We ran r2SCAN+rVV10 on the (01-12) surface plane of trigonal Sc3SiTe2 (P-3m1, #164) and found that its electron work function is 3.64 eV. We ran r²SCAN on the (100) surface of KPt4Ga4 (I422) and found that its electron work function is 3.19 eV. We ran LDA on the (11-22) surface of AlB2-type NbB2 (P6/mmm) and found that its electron work function is 4.61 eV. In experiments on NbB2 (P6/mmm), the work function is 3.65 eV (probably effective work function, type uncertain, thermionic emission). When the (100) surface plane of cubic Laves phase Pd2Sr is calculated with r²SCAN, the electron work function is 3.05 eV.